DFT results

r²SCAN run on La6GeP2Te3 [P-1, no. 2], neutral point defect Te_P, periodic cell with 36 atoms finished: average outward breathing displacement of the defect's nearest neighbours = 0.179 Å, maximum atomic displacement in the host lattice = 0.202 Å
r²SCAN run on MgIrRhAl(110) surface [F-43m, no. 216], film thickness 8.5 Å finished: average nearest-neighbor distance = 2.568 Å, film thickness measured between the outermost atomic centers = 6.918 Å, shortest interatomic distance = 2.546 Å
GGA-PBEsol run on Nb4MoGe3 [I4/mcm], (101) surface, 11.3 Å film finished: specific surface energy = 2.1 J/m2
PET-OMAD-S (machine-learned potential) run on BaIrAs2 [Cmcm, no. 63] finished: incompressibility = 88 GPa